SO3 (P21/c), Cu substituting for S (Cu_S), 1 in 8
functional: r2SCAN meta-GGA
total magnetization of the cell: 3 μB
maximum spin magnetic moment on a single atom: 1.136 μB

Mn2Zn5, (001)-oriented film, about 10 Å thick ({11-23} on the underlying hexagonal axes), with Ni for the outermost Mn
functional: DFT (PBEsol)
DOS near E_F (about ±0.2 eV): 0.532 states/eV per atom
electron spin polarization in an energy window around E_F: -29.97 %
maximum spin magnetic moment on a single atom: 2.905 μB

Ni6MnFe5 (Cm)
functional: r2SCAN meta-GGA
DOS near E_F (about ±0.4 eV): 0.761 states/eV per atom
electron spin polarization in an energy window around E_F: -60.82 %
maximum spin magnetic moment on a single atom: 3.558 μB

Zr3C2N (P-3m1), (10-10) surface, 11.4 Å film
functional: r2SCAN meta-GGA
DOS near E_F (about ±0.2 eV): 0.388 states/eV per atom